Calculated properties

compound  space group  system  theory  remark  result  expt.
Nb3MnS6  P6322  Cr substituting for Mn, 1 in 4  PET-OMat-S (machine-learned potential)  -  substitution energy E_sub -0.06 eV  -
Ca6ZrSe8  #225  neutral H_i center, cell size N_atoms = 30  DFT (LDA)  doubtful  net spin magnetisation per cell 0.000 Bohr magnetons; maximum site-projected spin moment 0.000 Bohr magnetons  -
NbWSi3C5  #156  neutral C_Si center (site 2 of 3), 40-atom cell, μi = μi(pure element)  DFT (r2SCAN)  -  defect formation energy 4.56 eV  -
orthorhombic BaTiO3  -  As_O center (next to 2 Ti), 1/24 substitution  DD-r²SCANH  -  computed largest eigenvalue gap in the neighborhood of the Fermi level 1.702 eV; computed electronic gap between occupied and empty levels 1.702 eV; net spin magnetisation per cell 1 Bohr magnetons; maximum site-projected spin moment 0.425 Bohr magnetons  undoped BaTiO3 (phase not stated): band gap 3.41 eV (polycrystal, thermal gap extrapolated to 0 K from high-temperature redox enthalpies, high-temperature equilibrium conductivity)
SrYBS4  P21/m  neutral B vacancy, 28-atom cell  r²SCAN+D3(BJ)-ATM  -  net spin magnetisation per cell 0.925 Bohr magnetons; maximum site-projected spin moment 0.216 Bohr magnetons  -
CsRbMgSn  #38  neutral Mg_Sn center (site 1 of 2), 32-atom cell, μi = μi(pure element)  TM  doubtful: it includes the strain energy of another functional's geometry  defect formation energy 1.91 eV  -
LaZnIn  #186  Cd_Zn center, 1/8 substitution  r²SCAN+SOC  -  substitution energy E_sub -0.02 eV  -
IrAsTe  -  (010) film, about 12 Å thick  HISS  -  computed minimum direct energy gap 1.443 eV  -
TiMnSb  #129  -  PBEsol+DMFT  -  largest paramagnetic-state d-shell local moment at long times 0.315 Bohr magnetons; largest instantaneous d-shell magnetic moment 1.966 Bohr magnetons; quasiparticle mass enhancement 1.375  -
Y3CuO  Cmcm  neutral Y-on-Cu antisite, 30-atom cell  hybrid DFT (HSE06)  -  near-Fermi-level density of states (DOS, window half-width ≈ 0.4 eV) 0.601 states/eV per atom  -
Pd3RhNi4As2P2  #107  -  PBEsol+DMFT  -  largest paramagnetic-state d-shell local moment at long times 0.073 Bohr magnetons; largest instantaneous d-shell magnetic moment 1.198 Bohr magnetons; quasiparticle mass enhancement 1.153  -
LuF3  #221  neutral V_Lu center, cell size N_atoms = 32  DFT (PBEsol)  -  net spin magnetisation per cell 3 Bohr magnetons; maximum site-projected spin moment 0.445 Bohr magnetons  -
Ru2Si (100) surface  #12  9.7 Å thick film  DFT (PBEsol)  -  near-Fermi-level density of states (DOS, window half-width ≈ 0.2 eV) 0.823 states/eV per atom  -
Al2B3N5  #119  In_B center (site 2 of 2), 16.7% In substitution  TASK  -  computed largest eigenvalue gap in the neighborhood of the Fermi level 3.532 eV; computed electronic gap between occupied and empty levels 3.532 eV  -
NaTl2CrCl6 (10-10) surface  #164  11.9 Å thick film  CHGNet 0.3.0 (machine-learned potential)  -  surface energy γ 0.04 J m-2  -
LaBiO4  #14  -  DD-r²SCANH  -  computed electronic gap between occupied and empty levels 2.680 eV  -
PtNi5Al6  #65  -  DFT (PBEsol)  -  near-Fermi-level density of states (DOS, window half-width ≈ 0.4 eV) 0.429 states/eV per atom  -
In3VO4  #44  -  vdW-DF-C09  -  mean atomic volume 17.9 A^3/atom  -
L12 Ni3Fe  -  -  PBEsol+DMFT  -  largest paramagnetic-state d-shell local moment at long times 2.527 Bohr magnetons; largest instantaneous d-shell magnetic moment 2.749 Bohr magnetons  -
NaBaSrO6I  F-43m  -  MACE-MPA-0 (machine-learned potential)  -  modulus of rigidity (Hill average) 45.10 GPa; Hill-averaged Young's modulus 113.4 GPa; maximum phonon frequency at Γ (simulation cell) 683.4 1/cm; VRH Poisson's ratio 0.257; vL (polycrystal) 5.065 km s⁻¹; transverse sound velocity vt of the polycrystalline aggregate 2.897 km s⁻¹  -
Sc3Pt2Ga3  -  slab model of the (10-10) surface, about 12 Å thick, orientation given in the ordered crystal's axes, with nickel in place of the outermost platinum  DFT (PBEsol)  -  near-Fermi-level density of states (DOS, window half-width ≈ 0.2 eV) 0.669 states/eV per atom  -
In5GaAs2Sb4  #6  P_Sb center (site 4 of 4), 1/8 substitution  DFT (PBEsol)  -  substitution energy E_sub -0.03 eV  -
Y5ScN6  #12  -  DFT (r2SCAN)  -  E_f -1.98 eV/atom  -
CsAgCl3  #139  K_Cs center, 1/6 substitution  DFT (r2SCAN)  -  near-Fermi-level density of states (DOS, window half-width ≈ 0.4 eV) 0.221 states/eV per atom  -